DFT results

Compound & Space group & Case & Theory & Result \\
\hline
intermetallic TiTa$_2$NbAl$_{12}$ & Pmmm & +4.5% shear strain between [010] and [001] & PET-MAD-S 1.6 (machine-learned potential) & energy difference ΔE with respect to the unstrained lattice 10.49 meV/atom; τ$_{shear}$ 4.803 GPa \\
MoSSe & - & atomically thin sheet, -0.75% uniaxial strain in its plane, at right angles to a shortest lattice vector & Stillinger-Weber (force field) & energy difference ΔE with respect to the unstrained lattice 0.517 meV/atom; uniaxial membrane stress (negative in compression) -0.729 N/m \\
PtNiGeSi & P2$_1$/m & +1.5% uniaxial strain along [010] & PET-MAD-S 1.6 (machine-learned potential) & energy difference ΔE with respect to the unstrained lattice 1.031 meV/atom; longitudinal stress in uniaxial tension (+) or compression (−) 1.520 GPa \\
Sn$_3$CGe$_2$ & I$\bar{4}$m2 & +1.5% uniaxial strain along [110] & PET-OMAD-S (machine-learned potential) & energy difference ΔE with respect to the unstrained lattice 0.972 meV/atom; longitudinal stress in uniaxial tension (+) or compression (−) 0.903 GPa \\
cinnabar-type HgSe & - & +1% biaxial strain in the (0001) plane, other dimensions held & PBE+D3(BJ) & energy difference ΔE with respect to the unstrained lattice 0.858 meV/atom; direction-averaged in-plane stress σ$_{ip}$ (positive for tension) 0.545 GPa \\
MnFe2Ni3 & Pmmm & -1.2% biaxial strain in the (100) plane & PET-OMat-S (machine-learned potential) & energy difference ΔE with respect to the unstrained lattice 3.307 meV/atom; direction-averaged in-plane stress σ$_{ip}$ (positive for tension) -3.924 GPa \\
BaAlGe & P-6m2 & +2.25% biaxial strain in the (0001) plane & PET-OMAD-S (machine-learned potential) & energy difference ΔE with respect to the unstrained lattice 9.724 meV/atom; direction-averaged in-plane stress σ$_{ip}$ (positive for tension) 2.333 GPa \\
cobalt palladium nickel germanide Co$_2$PdNiGe$_4$ & Pm & +1.5% biaxial strain in the (001) plane, other dimensions held & PET-MAD-S 1.6 (machine-learned potential) & energy difference ΔE with respect to the unstrained lattice 8.421 meV/atom; direction-averaged in-plane stress σ$_{ip}$ (positive for tension) 4.630 GPa \\
MgZn3O4 & P3m1 & +1% biaxial strain in the (0001) plane & DFT-PBE & energy difference ΔE with respect to the unstrained lattice 1.623 meV/atom; direction-averaged in-plane stress σ$_{ip}$ (positive for tension) 2.000 GPa \\
SrCaZrTiO$_6$ & P4/n & -1.2% uniaxial strain along [110] & DFT-PBE & energy difference ΔE with respect to the unstrained lattice 1.535 meV/atom; longitudinal stress in uniaxial tension (+) or compression (−) -3.005 GPa \\
CdI2-type MgI$_2$ & P$\bar{3}$m1 & +3.38% shear strain between [1-100] and [11-20] & PBE+D3(BJ)+SOC & energy difference ΔE with respect to the unstrained lattice 2.217 meV/atom; τ$_{shear}$ 0.630 GPa \\
scandium aluminum nitride Sc$_4$AlN$_5$ & I4/mmm & +2% uniaxial strain along [100] & DFT-PBE & energy difference ΔE with respect to the unstrained lattice 4.787 meV/atom; longitudinal stress in uniaxial tension (+) or compression (−) 7.131 GPa \\